DFT results

crystal & case & functional & remark & log10(rate/s⁻¹) per free site, from the gas at 1 Torr and 25 °C & log10(rate/s⁻¹) per free site, from the gas at 1 Torr and 250 °C & log10(rate/s⁻¹) per free site, from the gas at 1 Torr and 600 °C & log10 k (k in s⁻¹) at 25 °C, starting from the adsorbed state & log10 k (k in s⁻¹) at 250 °C, starting from the adsorbed state \\
\hline
silicon (100)-(2×1) with a single bromine on each dimer atom & etch step (*Si)2(*SiBr)SiBr + Br2(g) → (*Si)2SiBr2 + *SiBr2 (Br2 breaking the Si-Si dimer bond), periodic surface cell, 1.18 nm² in area & transition-state theory on rev-vdW-DF2//r2SCAN+rVV10 & r2SCAN+rVV10 missed its lab check on barriers; a lower path may exist & -10.3 & -5.0 & -2.1 & -3.2 & 3.3 \\